Computed values

9-micron film of 2H BN doped to a level of 2 x 10^15 per cm³; VASP (mBJ); V_(BR): 5340 V; E_max at breakdown: 6.17 MV/cm; electron vd at breakdown: 1.29 10⁷ cm/s
10 µm thick 3C-C layer with a doping concentration of 8 × 10¹⁵ cm⁻³; VASP (PBE); V_(BR): 1530 V; electron vd at breakdown: 1.65 10⁷ cm/s; threshold energy for hole-initiated impact ionization: 6.28 eV
10 um, 1E16/cm3 doped 3C-SiC drift region; VASP (PBE); V_(BR): 377 V; electron vd at breakdown: 1.44 10⁷ cm/s; threshold energy for hole-initiated impact ionization: 2.65 eV
0.7-micrometre layer of AlAs containing 1 × 10¹⁵ dopant atoms per cubic centimetre; diode avalanche simulation with ionisation coefficients from HSE06-matched PBE bands and PBE phonons; V_(BR): 34.6 V